TaCdN2 (No. 123) | DFT-r2SCAN | ρ_calc: 11.41 g/cc | average distance from each atom to its closest neighbor: 2.265 Å | lattice parameter along the a axis: 3.212 Å | unit-cell edge length c: 4.530 Å | mean bond length between the Cd site and its 6 nearest neighbours: 2.269 Å
AlCu2Sc3 (No. 123) | vdW-DF-cx (remark: doubtful: it includes the strain energy of another functional's geometry) | formation energy from the elements: -0.35 eV per atom
RhScTe (No. 216), biaxially strained by +0.75% in the (001) plane | mBJ | computed E_g^dir: 0.974 eV
HfAl2N2 (No. 166) | r2SCAN+D3(BJ) (remark: without LO-TO splitting) | ω_max(Γ): 524 1/cm